Computed values

## BaIr2PdGa4 [R-3m], V_Ga^{×} center (13-fold site), 32-atom cell, chemical potentials of the pure elements
r2SCAN+SOC results
remark: doubtful: it includes the strain energy of another functional's geometry
formation energy E_f: 1.95 eV

## ZrS [P4/nmm], W substituting for Zr, 25% W
r²SCAN results
remark: doubtful: the average over energy may be far from the value at the Fermi level itself, and can even change the other way
N(E) within ~0.4 eV of E_F: 0.580 states/eV per atom

## CdZn3S2Te2 [P3m1], (11-20) surface, 8.3 Å film
HISS+SOC results
theoretical lowest direct bandgap: 2.744 eV

## Zr5Ge3 [Fmmm], neutral Zr vacancy (site 1 of 3), 32-atom cell
optPBE-vdW results
N(E) within ~0.4 eV of E_F: 0.887 states/eV per atom

## Mg3Y2Si3N8 [Pm], V_Mg^{×} center (site 2 of 2), 32-site supercell
HSE06 results
theoretical gap between the highest occupied and lowest unoccupied levels: 1.203 eV
cell spin magnetic moment: 2 μ_B
maximum atom-resolved spin moment: 0.677 μ_B

## trirhenium nonaiodide [P21/m], Mo_Re center (7-fold site), 1 out of 6
LC-ωPBE results
cell spin magnetic moment: 1 μ_B

## BaNiIrAs2 [F222]
SOGGA results
N(E) within ~0.4 eV of E_F: 0.758 states/eV per atom

## RuCoCu2Al6 [P3m1], V_Cu^{×} center (next to 8 Al and 3 Ru), 40-site supercell
HSE12s results
N(E) within ~0.4 eV of E_F: 0.323 states/eV per atom

## calcium wolframate [C2/c], Ba_Ca center, 1 out of 4
r²SCAN results
a-axis length: 7.562 Å
b lattice parameter: 11.62 Å
c-axis lattice parameter: 5.350 Å
average distance from the dopant site to its 8 nearest neighbors: 2.649 Å
volume change per atom: 7.291 %

## ZnGeSn2O6 [R3], Cu_Zn center, 1 out of 4
DD-PBE0 results
theoretical largest energy gap near the Fermi level: 1.287 eV
theoretical gap between the highest occupied and lowest unoccupied levels: 0.000 eV
cell spin magnetic moment: 1 μ_B
maximum atom-resolved spin moment: 0.164 μ_B

## FeZrBr6 [C2/m]
rVV10 results
maximum atom-resolved spin moment: 3.463 μ_B

## Ge2SnTe4 [P-1], Sb_Ge center, 1 out of 10
HSE06 results
remark: doubtful: it includes the strain energy of another functional's geometry
ΔE_sub: -0.16 eV